Simulation summary

At the DFT-r2SCAN level, CdBe4Te5 (I-4) (gap: HSE06, wavelength: 589, thickness: 500) shows a theoretical Kane energy of the transition across the least direct gap of 0.09 eV.

At the DFT-r2SCAN level, CuIn3Sb2Te2 (P-4m2) shows a theoretical Kane energy of the transition across the least direct gap of 8.76 eV.

At the r²SCAN+U level, LiMnTiO4 (Imma) shows a theoretical Kane energy of the transition across the least direct gap of 0.00 eV, a theoretical height of the onset of absorption above the band gap of 0.09 eV, a birefringence at 589 nm of 0.417 and a refractive index at 589 nm of 2.22.

At the DFT-r2SCAN level, orthorhombic BiTaO4 shows a theoretical Kane energy of the transition across the least direct gap of 0.00 eV.

At the DFT-r2SCAN level, chalcopyrite LiInSe2 shows a theoretical Kane energy of the transition across the least direct gap of 2.79 eV.

At the DFT-r2SCAN level, Cd3ZnTe4 (I-42m) shows a theoretical Kane energy of the transition across the least direct gap of 12.99 eV.

According to DFT-r2SCAN, Lu3Al5O12 garnet (gap: G0W0, wavelength: 193, thickness: 500) has a theoretical Kane energy of the transition across the least direct gap of 0.00 eV.

According to DFT-r2SCAN, hexagonal GaN has a theoretical Kane energy of the transition across the least direct gap of 11.46 eV.